Simulation summary

free-standing rock-salt (Fm-3m) GaN(100) slab with 8 cation layers, (2×2) surface cell of 36 Å², 3 H₂O adsorbed per side by r²SCAN+rVV10 (remark: not checked against measurements; it may have no barrier to the lower form; only metastable) -> average Bader charge per cation in cation layer 1 from each surface, both sides averaged 1.77 e, average Bader charge per cation in cation layer 2 from each surface, both sides averaged 1.74 e, average Bader charge per cation in cation layer 3 from each surface, both sides averaged 1.73 e, average Bader charge per cation in cation layer 4 from each surface, both sides averaged 1.73 e
gas-phase proton-transfer reaction NiCl₂ + CH₃CH₂OH → Ni(CH₃CH₂O)Cl + HCl by collision-limit rate theory on PBE0-D3(BJ)//ωB97X-D3(BJ) (remark: the same calculation in ωB97M-V missed its lab check on rates; no saddle was found, and the real rate may be far lower) -> upper bound on log10 k_HPL at 100 °C (k in cm³/molecule/s) -16.5, upper bound on log10 k_HPL at 200 °C (k in cm³/molecule/s) -14.9, upper bound on log10 k_HPL at 300 °C (k in cm³/molecule/s) -13.9, upper bound on log10 k_HPL at 400 °C (k in cm³/molecule/s) -13.2